Simulation summary

KMnBiCl6 (space group P312, trigonal); PBEsol; cell volume per atom: 29.9 A^3/atom
CaGa2S4 (space group I4/m, tetragonal); r2SCAN (remark: doubtful); hole effective mass mh* harmonically averaged over directions: 0.829 mₑ